Formula; Case; Theory; Remark; Ru 3d5/2 core-level binding energy relative to E_F (calibrated against one experimental peak) [eV]; XPS chemical shift of Ru 3d5/2 from the substrate component [eV]
Ru(0001)-(2×2) with 0.25 ML of O in hcp sites; "surface Ru atom (bonded to H, O and 9 Ru; 1.1 Å below the adsorbate-free surface's top heavy atom) beside the adsorbed product of the step Ru(EtCp)2 → C14H17Ru* + H* (Ru(EtCp)2 dissociates at a C-H bond of an ethyl's CH3), adsorbed at an areal density of 0.99/nm²"; PBEsol ΔSCF on r2SCAN+rVV10 geometries; "its lab check passed, but had no case like this; the product may have lower forms"; 279.97; -0.02